Calculated properties

Ca2Ag4Al5 in Fmmm, neutral Ca interstitial, 33-atom cell, from the pure elements by vdW-DF2 (remark: doubtful: it includes the strain energy of another functional's geometry) -> E_form 1.06 eV